[DD-PBE0 on HSE06 geometries] HfO2 (Pca21), F substituting for O next to Zr substituting for Hf, charge 0, spin 1/2, on the O site with 3 Hf at a mean 2.10 Å, about C1 symmetry, nucleus: Hf with 7 O at 2.04 to 2.26 Å, 3.48 Å from the atom with the most spin (remark: the electron may be partly the host's own): local spin population from Voronoi analysis = 0.007 electrons
[PBEsol on HSE06 geometries] wurtzite GaN (P63mc), Sc on Ga's site next to interstitial F, charge 0, spin 1/2, about Cs symmetry, nucleus: Sc with 1 F at 1.94 Å and 4 N at 2.04 to 2.46 Å, part of the defect, 3.12 Å from the atom with the most spin (remark: this charge is never the stable one): local spin population from Voronoi analysis = -0.001 electrons
[r2SCAN on HSE06 geometries] 4H-SiC, P substituting for C next to Sc substituting for Si, 4H polytype, charge +1, spin 1/2, on the quasi-cubic site of C and the quasi-cubic site of Si, about Cs symmetry, nucleus: Si with 4 C at 1.84 to 1.94 Å, 1.91 Å from the atom with the most spin: local spin population from Voronoi analysis = 0.002 electrons
[HSE06] diamond cubic Si (Fd-3m), substitutional Te next to an interstitial O atom, charge +1, spin 1/2, about Cs symmetry, nucleus: Si with 4 Si at 2.35 to 2.36 Å, 5.75 Å from the atom with the most spin, mean of 2 alike, the higher in isotropic coupling's size of 2 such (remark: probably depends on the cell's size): local spin population from Voronoi analysis = 0.006 electrons, net s-electron spin within the atom's projector augmented-wave sphere = 0.002 electrons, l = 1 component of the spin population in the atom's PAW sphere = 0.001 electrons
[DD-PBE0 on HSE06 geometries] monoclinic ZrO2 (P21/c), Cl substituting for O next to F substituting for O, charge +1, spin 1/2, on the O site with 3 Zr at a mean 2.09 Å and the O site with 3 Zr at a mean 2.09 Å, about C1 symmetry, nucleus: Zr with 5 O at 2.11 to 2.21 Å, 1 F at 2.30 Å and 1 Cl at 2.45 Å, with the most spin: local spin population from Voronoi analysis = 0.455 electrons
[DD-PBE0 on HSE06 geometries] HfSiO4 (I41/amd), P substituting for Si next to a vacant O site, charge 0, spin 1/2, about Cs symmetry, nucleus: Hf with 7 O at 2.11 to 2.28 Å, 3.58 Å from the atom with the most spin (remark: this charge is never the stable one): local spin population from Voronoi analysis = 0.197 electrons
[HSE06] ZrHfO4 (Pc), Cr substituting for Hf, polar orthorhombic phase, Hf and Zr in alternate (001) planes, charge -2, spin 2, about C1 symmetry, nucleus: Cr with 5 O at 2.05 to 2.28 Å, part of the defect and with the most spin: local spin population from Voronoi analysis = 3.725 electrons, net s-electron spin within the atom's projector augmented-wave sphere = 0.051 electrons, l = 1 component of the spin population in the atom's PAW sphere = 0.021 electrons, d-projected spin magnetization within the atom's PAW sphere = 3.618 electrons
[HSE06] diamond-cubic Ge (Fd-3m), Ru on Ge's site, at the measured lattice, charge -1, spin 1/2, about C3v symmetry, nucleus: Ge with 4 Ge at 2.44 to 2.45 Å, 7.94 Å from the atom with the most spin, mean of 3 alike (remark: sensitive to the k-mesh): local spin population from Voronoi analysis = 0.010 electrons, net s-electron spin within the atom's projector augmented-wave sphere = 0.003 electrons, l = 1 component of the spin population in the atom's PAW sphere = 0.003 electrons
[DD-PBE0 on HSE06 geometries] cubic GaP, Os substituting for Ga, charge 0, spin 1/2, about C3v symmetry, nucleus: P with 4 Ga at 2.36 Å, 6.0 Å from the atom with the most spin, mean of 3 alike: local spin population from Voronoi analysis = 0.020 electrons